Computed values

Q: What does hybrid DFT (HSE06) give for interstitial O in amorphous Ga-Zn oxide (Ga:Zn = 1:5) (mean over sites) (remark: a learned potential made the glass; not checked against measurements; it may sooner change its charge at some sites; a lower hop is often missed)?
A: The lowest single-hop barrier (charge -2, the spare oxide ion moves on) is 0.78 eV.